{"compound": "CoNiIn2", "space_group": "P4/mmm", "method": "r2SCAN+rVV10", "formation enthalpy [eV atom⁻¹]": -0.01}
{"compound": "BaSrCaAs2", "space_group": "Cmc21", "method": "GGA-PBEsol", "electron effective mass m* [m₀]": 0.35}